DFT results

| compound | functional | ideal work of separation (W_sep) [J/m2] | shortest nearest-neighbor distance across the interface [Å] | interface dipole Δ [eV] |
|---|---|---|---|---|
| SrS(100) deposited on NbRuSb(110), coincidence cell 2 | r2SCAN+rVV10 | 0.922 | 2.66 | -1.52 |